Calculated properties

| crystal | symmetry | functional | remark | magnetic moment [μB per atom] |
|---|---|---|---|---|
| CsO<sub>3</sub>Ru | P6<sub>3</sub>/mmc, #194 | r2SCAN+rVV10 | - | 0.00 |
| Gd2LuGaO6 | Cmc21 | DFT-r2SCAN | - | 0.00 |
| CuNi2Cl7 | P2/c | DFT-r2SCAN | - | 0.20 |
| Cl<sub>6</sub>CrK<sub>2</sub> | Fm-3m, #225 | r2SCAN+U | the magnetic order is undecided | 0.22 |
| Cs<sub>2</sub>I<sub>6</sub>NaPr | Fm-3m, #225 | r2SCAN+rVV10 | 4f moments left out | 0.00 |
| MgNaO<sub>2</sub>Rb | C2/c, #15 | DFT-r2SCAN | - | 0.00 |
| Pr5Pt3Au | P63/mcm, no. 193 | DFT-r2SCAN | 4f moments left out | 0.00 |
| GaIrNiZn | R-3m, #166 | DFT-r2SCAN | - | 0.00 |